First-principles data

| Compound | Symmetry | Theory | Remark | Highest-frequency Γ mode without LO–TO splitting [1/cm] |
|---|---|---|---|---|
| Ag1 H1 | P6$_3$mc, hexagonal | vdW-DF | without LO-TO splitting | 909 |